Computed values

Crystal & Symmetry & Case & Theory & Remark & Result \\
\hline
thermal ALD of Ru films on a Ru(0001) substrate by alternating pulses of Ru(CH3)Cp(CO)2 and N2H4 & - & doses: 10 Pa for 2 s then 100 Pa for 10 s, with 5 s purges & a mean-field microkinetic model on optB88-vdW//rev-vdW-DF2 (worse than guessing on published processes) & this model missed its lab check; the model has no sink for the precursor's carbon, so any that stays limits growth; self-limited growth & net growth per cycle (GPC) of Ru at 400 °C 3.2 atoms/nm² \\
clean α-Al2O3(0001) & - & Cl atom (bonded to Al of the surface; Cl-surface Al 2.13 Å) of the adsorbed product of the step HfCl3* → HfCl2* + Cl* (earlier: HfCl4 dissociates at its bond to Cl), surface coverage 0.73 nm⁻² & PBEsol ΔSCF on r²SCAN+rVV10 geometries & not checked against measurements; the product may have lower forms & Cl 2p3/2 core-level shift with respect to Hf-bound Cl in gaseous HfCl4 -2.96 eV \\
InGaZnO4 (amorphous) & - & O atom (bonded to 1 In and 2 Ga; 2.73 Å from the defect) at interstitial H (charge -1; as H on metal; nearest metals Zn at 1.6 Å, Ga at 1.8 Å, Ga at 2.7 Å, In at 3.1 Å and Ga at 3.3 Å) & r2SCAN meta-GGA & not checked against measurements; a learned potential made the glass; usually not the lowest form at this charge; without the cell's charged background, about 0.2 eV higher per unit of positive charge; with the core hole its sign may differ & O 1s binding energy shift without final-state effects, relative to the O average in the defect-free film -0.15 eV; initial-state O 1s core-level binding energy shift relative to the same atom in the defect-free structure -0.18 eV \\
monolayer of MoS2, then modified (added O: 0.7 per nm²) & - & recoil ejection of O from the surface, outermost O atom with 1 O-S bond to the surface, recoil along the outward surface normal, 1.40 nm² cell, 0 K & r2SCAN meta-GGA & - & r(O–S) of the bond to the substrate prior to the kick 1.47 Å; net Bader charge of the kicked oxygen atom prior to recoil -1.19 e; average Bader charge on the bonded S neighbours prior to recoil 0.61 e \\
low-cristobalite SiO2 (101) facet terminated by single silanols at 4.9/nm² & - & C atom (in C16H42N4Zr; bonded to 3 H and C; one of 8 alike) of reacted Zr(NEt2)4 (turned into C16H42N4Zr (with H2 from the slab, on O)), surface coverage 0.61 nm⁻² & r²SCAN ΔSCF on r²SCAN+rVV10 geometries & its lab check passed, but had no case like this; other products may be lower & BE(C 1s) relative to E_vac of the surface prior to adsorption (single-line experimental calibration) 290.71 eV \\
amorphous In-Ga-Zn oxide (In:Ga:Zn = 1:4:1) & - & O atom (bonded to 3 Ga at 1.82 to 2.11 Å), defect-free, quenched sample 2 & r²SCAN with semicore states & such values missed their lab check; a learned potential made the glass & NQCC C_Q for ¹⁷O 6.01 MHz \\
Zr_i (intralayer) in free-standing monolayer 1T-ZrS2 & - & - & rev-vdW-DF2 & depends on the cell's size; a carrier spreads over the cell; the same atoms are lower as another defect; not checked against measurements & q = 0 formation energy w.r.t. hcp Zr 0.64 eV; formation energy of the neutral defect under Zr-rich conditions 0.64 eV; formation energy of the neutral defect under S-rich conditions 5.34 eV \\
gaseous MoI3 & - & name: molybdenum triiodide & binary-encounter-Bethe (BEB) theory on Hartree-Fock orbitals with an ωB97M-V threshold & not checked against measurements; its ionization threshold is unsure; Hartree-Fock's electronic state may differ from DFT's & maximum total electron-impact ionization cross section 19.9 Å²; electron impact energy at maximum σ_ion 56 eV \\
Cu5As2 & Ibam & r2SCAN structure, axes c < a < b & LAK & - & (ρ₀λ)_a, constant mean free path 13.9 ×10⁻¹⁶ Ω m²; ρ₀λ product along b (constant mean free path approximation) 15.3 ×10⁻¹⁶ Ω m²; product of bulk resistivity and electron mean free path for current along c, with constant mean free path 14.5 ×10⁻¹⁶ Ω m²; resistivity-mean free path product ρλ in the constant-λ approximation (from the orientationally averaged conductivity) 14.5 ×10⁻¹⁶ Ω m² \\
free-standing (110) slab of polar orthorhombic (Pca21) ZrO2 with 8 cation layers & - & polar axis along c, under -3% biaxial strain, clean surfaces & r²SCAN+rVV10 & not checked against measurements; it may have no barrier to the lower form; only metastable & average bond length d_avg in cation layer 7 counted from the side where the vacuum level is higher 2.115 Å; average bond length d_avg in cation layer 8 counted from the side where the vacuum level is higher 2.062 Å \\
wurtzite AlN with Sc on 27.1% of the cation sites & - & (0001) film at +1% biaxial strain, one quasi-random Al35Sc13N48 cell & HSE06 on r²SCAN+rVV10 geometries & this method missed its lab check & calculated VBM–CBM gap (counting any defect levels) 4.57 eV \\
thermal ALD of Ni2Si on Ni-terminated δ-Ni2Si(100) (axes b < a < c) from Ni(EtCp)2, then SiH3N(CH3)2 & - & doses: 10 Pa for 2 s then 100 Pa for 10 s, with 5 s purges & a mean-field microkinetic model on optB88-vdW//rev-vdW-DF2 (worse than guessing on published processes) & this model missed its lab check; growth from the precursor alone may be false; the model has no sink for the precursor's carbon, so any that stays limits growth; saturation is unsure, as dense layers rebuild the surface; no growth of Ni2Si, with solid C favoured; that may be false, as this functional puts deposition too far uphill; a gap in growth may be false, as a full layer can jam in the model & net growth per cycle (GPC) of Ni at 300 °C 0.00 atoms/nm²; net growth per cycle (GPC) of Si at 300 °C 0.00 atoms/nm²; net growth per cycle (GPC) of Ni at 400 °C 0.00 atoms/nm²; net growth per cycle (GPC) of Si at 400 °C 0.00 atoms/nm² \\
4H-SiC & P63mc & B on C's site next to interstitial H, 4H polytype, charge -1, spin 1/2, on the quasi-cubic site of C, about Cs symmetry, nucleus: H with 1 B at 1.31 Å and 2 Si at 1.68 to 1.70 Å, part of the defect and with the most spin & r²SCAN on HSE06 geometries & this charge is never the stable one & A_iso(¹H) 171 MHz; electron–nuclear dipolar coupling A_dip of ¹H (A∥ = A_iso + 2A_dip) 7.26 MHz; net unpaired spin inside the atomic Voronoi polyhedron 0.155 electrons \\
defect-free freestanding 1H-MoS2 monolayer with one O atom on it & - & - & r²SCAN+rVV10 & r2SCAN+rVV10 missed the one such barrier measured; bonds of the sheet break open & energy barrier for passing through the sheet from the landing site 3.46 eV; energy at the translocation transition state referenced to the gas-phase atom 0.08 eV; energy relative to ½ O2 (at the transition state for passing through) 2.88 eV \\
gaseous CH2=NH & - & name: methanimine & binary-encounter-Bethe (BEB) theory on Hartree-Fock orbitals with an ωB97M-V threshold & - & maximum total electron-impact ionization cross section 4.69 Å² \\
lone tantalum (Ta) atom on free-standing monolayer hexagonal BN with a single B vacancy whose 3 surrounding atoms are O-substituted & - & - & RPBE on r²SCAN+rVV10 geometries & not checked against measurements; assumes that the spin changes freely & E_b for penetration through the sheet, from the most stable site 2.04 eV \\